First-principles data

1. CoCuAl2 (#67), biaxial ε_∥ = +3%, (001) plane: PBE N(E) within ~0.2 eV of E_F 0.139 states/eV per atom
2. In2GaAs3 (#44): PBE volume 27.6 Å3/atom